DFT results

revPBE run on (110) zinc-blende boron monophosphide surface, 4.8-Å-thick slab finished: surface energy = 1.88 J/m²
PET-OMat-S (machine-learned potential) run on (001) rhodium monogermanide surface (Pnma), 9.7-Å-thick slab finished: surface energy = 1.38 J/m²
LDA run on (11-20) Zn3Cd2S3Se2 surface (R3m), 7.9-Å-thick slab finished: surface energy = 0.49 J/m²
LDA (VWN) run on MnZn (Pm-3m), (110) surface, 10.4 Å film (remark: doubtful: it includes the strain energy of another functional's geometry) finished: surface energy = 2.14 J/m²
EAM (force field) run on L11 PtCu (R-3m), (10-10) surface, 6.2 Å film finished: surface energy = 2.58 J/m²
MEAM (force field) run on (110) fcc palladium surface, 11.0-Å-thick slab finished: surface energy = 1.73 J/m² [experiment: Pd (fcc, Fm-3m): mean surface energy = 2.1 J/m²]
AM05 run on (010) In3P2Sb surface (Imm2), 6.5-Å-thick slab (remark: doubtful: it includes the strain energy of another functional's geometry) finished: surface energy = 0.63 J/m²
SevenNet-0+D3(BJ) (machine-learned potential) run on (11-20) Al4GaP3Sb2 surface (R3m), 6.1-Å-thick slab finished: surface energy = 0.77 J/m²
GGA-PBEsol run on (111) γ′-Co3Ta surface, 8.3-Å-thick slab finished: surface energy = 3.11 J/m²
PET-OMat-S (machine-learned potential) run on (110) anatase titanium(IV) oxide surface, 6.7-Å-thick slab finished: surface energy = 1.21 J/m² [experiment: TiO2 (anatase, I41/amd): mean surface energy = 0.74 J/m² (anhydrous surface)]
GGA-PBE run on RuNiAl2 (P4/mmm), (110) surface, 8.5 Å film finished: surface energy = 1.92 J/m²
LDA run on ThAg2 (P6/mmm), (11-20) surface, 12.0 Å film (remark: doubtful: it includes the strain energy of another functional's geometry) finished: surface energy = 1.60 J/m²
PET-OMAD-S (machine-learned potential) run on (11-20) PtPdSbI surface (P3m1), 8.5-Å-thick slab finished: surface energy = 0.43 J/m²
GGA-PBE run on (110) monoclinic Cr3Te4 surface, 3.7-Å-thick slab (remark: doubtful: it includes the strain energy of another functional's geometry) finished: surface energy = 0.36 J/m²
GGA-PBE run on (11-20) ordered Ga0.75Al0.25As surface (P3m1), 6.1-Å-thick slab finished: surface energy = 0.56 J/m²
r²SCAN run on CuAl4 (Immm), (001) surface, 14.0 Å film (remark: doubtful: it includes the strain energy of another functional's geometry) finished: surface energy = 0.98 J/m²
revPBE run on GaAl2P3 (P3m1), (11-20) surface, 9.7 Å film (remark: doubtful: it includes the strain energy of another functional's geometry) finished: surface energy = 0.80 J/m²
r²SCAN run on (100) PdCs2I6 surface (I4/mmm), 4.6-Å-thick slab finished: surface energy = 0.14 J/m²
GGA-PBEsol run on (110) rock-salt lanthanum monoselenide surface (Fm-3m), 8.5-Å-thick slab finished: surface energy = 1.00 J/m²
SevenNet-0 (machine-learned potential) run on MnCoNi2 (Pmmm), (110) surface, 7.9 Å film (remark: not the ground state) finished: surface energy = 1.38 J/m²
GGA-PBEsol run on (110) β-cristobalite silicon(IV) oxide surface (I-42d), 5.3-Å-thick slab finished: surface energy = 1.21 J/m² [experiment: SiO2 (phase not stated): mean surface energy = 0.307 J/m² (silica)]
GGA-PBEsol run on (001) Al4Co surface (I4/m), 7.5-Å-thick slab finished: surface energy = 1.14 J/m²
rVV10 run on (001) rutile iridium(IV) oxide surface, 6.4-Å-thick slab (remark: doubtful: it includes the strain energy of another functional's geometry) finished: surface energy = 2.52 J/m²
revPBE run on (100) tetragonal hafnium dioxide surface, 8.9-Å-thick slab (remark: doubtful: it includes the strain energy of another functional's geometry) finished: surface energy = 1.21 J/m²